Simulation summary

r²SCAN run on TiRuAl₅ [P4/mmm, no. 123], (001)-plane biaxial strain: -2% finished: lattice constant a = 4.032 Å, lattice constant c = 6.718 Å, density = 4.316 g/cm³, mean distance to the nearest neighbour = 2.556 Å, shortest distance from Ru to its first shell of neighbours = 2.455 Å, longest distance from Ru to its first shell of neighbours = 2.455 Å